Simulation summary

With PBEsol+DMFT, we obtain for Fe2AgAl3 in P4/mmm a calculated band gap of 0.00 eV. With DFT (r2SCAN), we obtain for Ba4ZnCuF12 in C2/m an E_form of -3.57 eV per atom.